Simulation summary

ZrCuAgIn (space group F-43m) by r2SCAN => avg. Bader charge (Zr) 1.48 e, avg. Bader charge (Cu) -0.65 e, avg. Bader charge (Ag) -0.84 e, avg. Bader charge (In) 0.00 e
PdRhF6 (space group R-3) by r2SCAN => ab-plane effective electron mass 8.1 m_e, me*[001] 8.2 m_e
hexagonal FeInO3 by r2SCAN+U => rate of change of the band gap with pressure -4.2 meV/GPa, theoretical derivative of the band gap with respect to ln V 0.79 eV, theoretical direct-gap volume deformation potential aV 0.72 eV, d ln M/d ln V 0.10, K 187 GPa
AsI3F6 (space group P-1) by r2SCAN+rVV10 => formation energy per atom -1.61 eV/atom